AgHgPS4(010) surface (Pc), outermost layer S, subsurface HgS; r²SCAN; half the trace of the surface stress tensor (tensile positive) 0.2 N/m
rock-salt PbTe (Fm-3m), (210) surface, ending in half a plane of PbTe over PbTe, from the bulk band edges; HSE; electron affinity 3.7 eV [expt.: PbTe (Fm-3m): electron affinity 4.7 eV]